Computed values

r2SCAN predicts that CuAlTeSe (Cc) has a largest principal value of the r2SCAN BTE lattice thermal conductivity tensor at 300 K of 7.44 W/(m·K).

AMSET without the carriers' screening of phonons (r²SCAN's bands fitted to HSE06's, with spin-orbit coupling) gives Bi4Ga2S9 (P-3c1) a relative contribution of polar optical phonons to hole scattering in the pure crystal at 600 K of 99 %, an AMSET peak σS² along the most favorable axis divided by σS² along the least favorable axis at equal p-type doping and 600 K of 1.8, a doping-optimised p-type AMSET power factor along the most favourable axis at 600 K of 4.1 μW/(cm K²), a p-type conductivity at p = 10¹⁹ cm⁻³ and 600 K (AMSET) of 18 S/cm and an AMSET-calculated mobility at 600 K for a hole concentration of 10¹⁹ cm⁻³ of 11 cm2/V·s.

r2SCAN gives TiNb5C5 (Cm) a volume of 12.0 Å³ per atom.

HSE06 with spin-orbit coupling where it matters, at 300 K gives AgInSiS4 (I-4) an electron density-of-states effective mass (HSE06) of 0.29 mₑ.

B3LYP gives Al5O6(BO3) (Cmc21) a ΔEf of -3.32 eV/atom.

r2SCAN gives Sc2Mg2Rh (I4/mmm) a volumetric mass density of 3.90 g cm⁻³, a ΔE vs. competing phases of 4 meV per atom, an energy of cohesion of 3.83 eV/atom and a N(EF) of 0.54 per eV per atom.

r2SCAN gives the (010) surface plane of Y3Pt (Pnma) an electron work function of 2.89 eV.

r2SCAN predicts that NaPt3Ga2 (P6/mmm) has a shear modulus μ of 63 GPa and an elastic modulus (E) of 163 GPa.